According to rev-vdW-DF2, outward diffusion of Si at the Ru(10-11) surface (1.5 Si atoms/nm², from its most stable site 2.15 to 4.3 Å deep to that on the surface) (remark: not checked against measurements; metastable, as a structure with a displaced host atom lies over 1 eV lower; only for the fall into a nearer minimum, so the whole way out may be far slower; the saddle leads to a state with a displaced host atom) has a rate prefactor (300 °C) of 5.2e+12 s⁻¹.